Formula & System & Functional & Remark & Result \\
\hline
substitutional As on Si sites at the (101) twin boundary of C54-TiSi2 & solute coverage of one atom per 0.80 nm², a < b < c setting & RPBE & not checked against measurements & segregation energy from a substitutional site in bulk TiSi2 (negative if bound) (most stable site) 0.16 eV \\
the gas-phase addition VOCl3 + H2 → VH(OH)Cl3 & - & PBE0-D3(BJ)//ωB97X-D3(BJ) & not checked against measurements & activation enthalpy at 298 K (from separated reactants, singlet path) 181.1 kJ/mol \\
4-layer stack of H-MoTe2 in AbA CaC AcA CaC stacking & atomic planes listed from the bottom, A/B/C for anions and a/b/c for cations & DFT (LDA) & not checked against measurements & mean electrostatic potential at layer 2's atoms minus layer 1's (from the bottom) 77.3 mV; mean electrostatic potential at layer 3's atoms minus layer 2's (from the bottom) 2.9 mV; mean electrostatic potential at layer 4's atoms minus layer 3's (from the bottom) -13.1 mV \\
pair of neutral Mn and Tc atoms in vacuum & classical trajectories on the repulsive branch of the lowest potential curve found, at the stated c.m. energy & scalar-relativistic PBE0 & not checked against measurements & momentum-transfer cross section (at 100 eV) 3.53 Å²; momentum-transfer cross section (at 300 eV) 2.32 Å²; momentum-transfer cross section (at 1000 eV) 1.35 Å²; momentum-transfer cross section (at 3000 eV) 0.711 Å² \\